Calculated properties

Formula & Space group & Case & Theory & Remark & Highest optical phonon frequency at Γ [cm^-1] \\
\hline
Al5P4As & I-4m2 & - & r2SCAN meta-GGA & without LO-TO splitting & 480 \\
Y2AlInCl8 & P-1 & - & r2SCAN+rVV10 & without LO-TO splitting & 267 \\
WTaN & P4/nmm & - & DFT (PBEsol) & without LO-TO splitting & 605 \\
AuCuTe$_{2}$ & P3m1 & - & DFT (PBEsol) & without LO-TO splitting & 190 \\
Sr2CdSe3 & Immm & - & r2SCAN meta-GGA & without LO-TO splitting & 167 \\
PtNb$_{2}$ & I4/mcm & at 3 GPa & HSE06 hybrid DFT & without LO-TO splitting & 281 \\
AlYSe$_{3}$ & R3m & - & HSE06+D3 & without LO-TO splitting & 331 \\
Hf2Si & I4/mcm & +1.2% biaxial strain in the (001) plane & HSEsol & without LO-TO splitting & 353 \\
GaCdSbTe & R3m & +2.25% (0001) biaxial strain, out-of-plane dimension fixed & DFT (PBEsol) & without LO-TO splitting & 189 \\
SnIn$_{2}$ZnSr & I4mm & - & DFT (PBEsol) & without LO-TO splitting & 198 \\
Ni$_{2}$Y$_{2}$Te & P$\bar{6}$m2 & +2% (0001) biaxial strain, out-of-plane dimension fixed & HSE06 hybrid DFT & without LO-TO splitting & 205 \\
SnZnSeO$_{6}$ & P312 & in the unit cell of CdSnSeO$_{6}$ & DFT (PBEsol) & without LO-TO splitting & 604 \\
scandium niobate & C2/m & - & r2SCAN meta-GGA & without LO-TO splitting & 865 \\
HgLaAsO & P4/nmm & - & optB88-vdW+U & without LO-TO splitting & 369 \\
Rh2CuV & Fm-3m & - & DFT (PBEsol) & without LO-TO splitting & 237 \\
Cr$_{3}$N$_{2}$ & R$\bar{3}$m & uniaxially strained by -1.6% along [1$\bar{1}$00] & DFT (PBEsol) & without LO-TO splitting & 659 \\